amorphous Si2N2O with 1.7 NH2, 3.4 OH and 3.4 NH per nm², reaction O-H* + GeH4 → O-GeH3* + H2, 1.18 nm² cell, gas at 10 Pa | transition-state theory on ωB97M-V//r2SCAN+rVV10 (remark: r2SCAN+rVV10 missed its lab check on sticking probabilities; its edge-sharing tetrahedra may be unusually reactive; one patch of a glass that a learned potential made; the slab has a lower form) | log10 of the net rate per site in s⁻¹, ignoring competing reactions (150 °C): -15.8 | log10 of the net rate per site in s⁻¹, ignoring competing reactions (250 °C): -12.6 | log10 of the net rate per site in s⁻¹, ignoring competing reactions (350 °C): -10.4 | log10 of the net rate per site in s⁻¹, ignoring competing reactions (450 °C): -8.8
a-SiO₂ slab with 4.1 surface OH per nm², reaction [C5H15N2Si]* + Ru(tmm)(CO)3 → [C5H15N2Si]Ru(tmm)(CO)2* + CO (Ru(tmm)(CO)3 = tricarbonyl(trimethylenemethane)ruthenium) at a full inhibitor layer of tris(dimethylamino)(methyl)silane (bound by SiMe(NMe2)3 + H* → SiC5H15N2* + C2H7N; 1.4 per nm²), 10 Pa gas pressure, 1.45 nm² cell | transition-state theory on rev-vdW-DF2//r2SCAN+rVV10 (remark: not checked against measurements; an unconfirmed saddle; one patch of a glass that a learned potential made; the slab has a lower form; with estimated vibrations) | log10 of the net rate per site in s⁻¹, ignoring competing reactions (150 °C): -19.6 | log10 of the net rate per site in s⁻¹, ignoring competing reactions (250 °C): -16.2 | log10 of the net rate per site in s⁻¹, ignoring competing reactions (350 °C): -13.8
bare TiN(100) surface, reaction [C4H9S]* + Mo(NtBu)2(NMe2)2 → NMe2* + [C4H9S]Mo(NtBu)2(NMe2) (Mo(NtBu)2(NMe2)2 = bis(tert-butylimido)bis(dimethylamido)molybdenum) at a full inhibitor layer of butanethiol (bound by BuSH → C4H9S* + ½ H2; 5.6 per nm²), 10 Pa gas pressure, 1.78 nm² cell | transition-state theory on optB88-vdW//r2SCAN+rVV10 (remark: not checked against measurements; from a constrained structure, not a true saddle; the final products' energy is unknown; the reference layer relaxed to a lower form; with estimated vibrations) | log10 of the net rate per site in s⁻¹, ignoring competing reactions (150 °C): -98.9 | log10 of the net rate per site in s⁻¹, ignoring competing reactions (250 °C): -81.4 | log10 of the net rate per site in s⁻¹, ignoring competing reactions (350 °C): -69.5
a-HfO₂ slab with 6.7 surface OH per nm², reaction O-[C4H12NSi]* + Hf(NEtMe)4 → O-Hf(NEtMe)3* + [C4H12NSi]NEtMe (Hf(NEtMe)4 = tetrakis(ethylmethylamido)hafnium) at a full inhibitor layer of bis(dimethylamino)dimethylsilane (bound by SiMe2(NMe2)2 + H* → SiC4H12N* + C2H7N; 1.7 per nm²), less one molecule per cell,, 10 Pa gas pressure, 1.19 nm² cell | transition-state theory on r2SCAN+rVV10 (remark: not checked against measurements; crowded by its periodic images; from a constrained structure, not a true saddle; one patch of a glass that a learned potential made; with estimated vibrations) | log10 of the net rate per site in s⁻¹, ignoring competing reactions (150 °C): -6.1 | log10 of the net rate per site in s⁻¹, ignoring competing reactions (250 °C): -5.9 | log10 of the net rate per site in s⁻¹, ignoring competing reactions (350 °C): -6.1
amorphous Al2O3 with 7.2 OH per nm², reaction O-[C4H12NSi]* + MoOCl4 → O-MoCl4(O[C4H12NSi])* at a full inhibitor layer of bis(dimethylamino)dimethylsilane (bound by SiMe2(NMe2)2 + H* → SiC4H12N* + C2H7N; 1.8 per nm²), 1.11 nm² cell, gas at 10 Pa | transition-state theory on r2SCAN+rVV10 (remark: not checked against measurements; from a constrained structure, not a true saddle; one patch of a glass that a learned potential made; the product can fall back, so it assumes a further step that takes 1 s; the slab has a lower form; with estimated vibrations) | log10 of the net rate per site in s⁻¹, ignoring competing reactions (250 °C): -8.5 | log10 of the net rate per site in s⁻¹, ignoring competing reactions (400 °C): -7.7 | log10 of the net rate per site in s⁻¹, ignoring competing reactions (550 °C): -8.8
non-crystalline Si₃N₄ with 4.3 surface NH₂ and 4.3 surface NH per square nanometer, reaction [C6H4N3]* + MoCl5 → Cl* + [C6H4N3]MoCl4 at a full inhibitor layer of benzotriazole (bound by benzotriazole + NH2* → C6H4N3* + NH3; 3.4 per nm²), 10 Pa gas pressure, 1.16 nm² cell | transition-state theory on optB88-vdW//r2SCAN+rVV10 (remark: not checked against measurements; from a constrained structure, not a true saddle; its edge-sharing tetrahedra may be unusually reactive; one patch of a glass that a learned potential made; the slab has a lower form; with estimated vibrations) | log10 of the net rate per site in s⁻¹, ignoring competing reactions (250 °C): -5.6 | log10 of the net rate per site in s⁻¹, ignoring competing reactions (400 °C): -4.8 | log10 of the net rate per site in s⁻¹, ignoring competing reactions (550 °C): -4.3
bare tungsten(110), reaction HfCp(NMe2)3 → Hf(C5H5)(NMe2)2* + NMe2* (HfCp(NMe2)3 = (cyclopentadienyl)tris(dimethylamido)hafnium) at a full inhibitor layer of 1,3-dimethylimidazol-2-ylidene (bound by IMe → C5H7N2* + ½ H2; 3.4 per nm²), 10 Pa gas pressure, 1.48 nm² cell | transition-state theory on optB88-vdW//r2SCAN+rVV10 (remark: not checked against measurements; from a constrained structure, not a true saddle; the final products' energy is unknown; the inhibitors move aside, over an unknown barrier; with estimated vibrations) | log10 of the net rate per site in s⁻¹, ignoring competing reactions (150 °C): -63.7 | log10 of the net rate per site in s⁻¹, ignoring competing reactions (250 °C): -52.9 | log10 of the net rate per site in s⁻¹, ignoring competing reactions (350 °C): -45.5
bare copper(111), reaction [Cl]* + Hf(NMe2)4 → NMe2* + [Cl]Hf(NMe2)3 (Hf(NMe2)4 = tetrakis(dimethylamido)hafnium) at a full inhibitor layer of trichloro(propyl)silane (bound by Si(nPr)Cl3 → SiC3H7Cl2* + Cl*; 2.0 per nm²), 10 Pa gas pressure, 1.48 nm² cell | transition-state theory on rev-vdW-DF2//r2SCAN+rVV10 (remark: not checked against measurements; from a constrained structure, not a true saddle; the separated products may be too high; with estimated vibrations) | log10 of the net rate per site in s⁻¹, ignoring competing reactions (150 °C): -12.0 | log10 of the net rate per site in s⁻¹, ignoring competing reactions (250 °C): -10.8 | log10 of the net rate per site in s⁻¹, ignoring competing reactions (350 °C): -9.9
a-TiO₂ slab with 4.1 surface OH per nm², reaction MoCl5 → MoCl4* + Cl* at a full inhibitor layer of 3-hexyne (bound by hexyne + H* → C6H11*; 2.7 per nm²), less one molecule per cell,, 10 Pa gas pressure, 1.46 nm² cell | transition-state theory on rev-vdW-DF2//r2SCAN+rVV10 (remark: not checked against measurements; an unconfirmed saddle; one patch of a glass that a learned potential made; the product can fall back, so it assumes a further step that takes 1 s; with estimated vibrations) | log10 of the net rate per site in s⁻¹, ignoring competing reactions (250 °C): -3.8 | log10 of the net rate per site in s⁻¹, ignoring competing reactions (400 °C): -6.1 | log10 of the net rate per site in s⁻¹, ignoring competing reactions (550 °C): -7.5
bare ruthenium(0001), reaction RuCp2 → C10H9Ru* + H* (by C-H scission; RuCp2 = bis(cyclopentadienyl)ruthenium) at a full inhibitor layer of butylphosphonic acid (bound by BuPO3H2 → PC4H10O3* + ½ H2; 5.7 per nm²), less one molecule per cell,, 10 Pa gas pressure, 1.57 nm² cell | transition-state theory on optB88-vdW//r2SCAN+rVV10 (remark: not checked against measurements; an unconfirmed saddle; assumes that the H is carried off; the reference layer relaxed to a lower form; the top may be a constrained point on the way into the layer; with estimated vibrations) | log10 of the net rate per site in s⁻¹, ignoring competing reactions (150 °C): -14.8 | log10 of the net rate per site in s⁻¹, ignoring competing reactions (250 °C): -12.1 | log10 of the net rate per site in s⁻¹, ignoring competing reactions (350 °C): -10.2
Si(100)-(2×1), with one H on each dimer atom, reaction Si-H* + HfCp(OMe)3 → Si-OMe* + HfH(C5H5)(OMe)2 (HfCp(OMe)3 = (cyclopentadienyl)trimethoxohafnium), 1.18 nm² cell, gas at 10 Pa | transition-state theory on optB88-vdW//r2SCAN+rVV10 (remark: r2SCAN+rVV10 missed its lab check on sticking probabilities; the saddle covers only part of the step) | log10 of the net rate per site in s⁻¹, ignoring competing reactions (150 °C): -4.5 | log10 of the net rate per site in s⁻¹, ignoring competing reactions (250 °C): -4.4 | log10 of the net rate per site in s⁻¹, ignoring competing reactions (350 °C): -4.3 | log10 of the net rate per site in s⁻¹, ignoring competing reactions (450 °C): -4.2
bare molybdenum(110), reaction MoO2Cl2 → MoO2Cl* + Cl* at a full inhibitor layer of benzenethiol (bound by PhSH → C6H5* + S* + ½ H2; 2.0 per nm²), 10 Pa gas pressure, 1.54 nm² cell | transition-state theory on rev-vdW-DF2//r2SCAN+rVV10 (remark: not checked against measurements; an upper limit; other bonds change too; with estimated vibrations) | log10 of the net rate per site in s⁻¹, ignoring competing reactions (250 °C): 4.2 | log10 of the net rate per site in s⁻¹, ignoring competing reactions (400 °C): 4.2 | log10 of the net rate per site in s⁻¹, ignoring competing reactions (550 °C): 4.0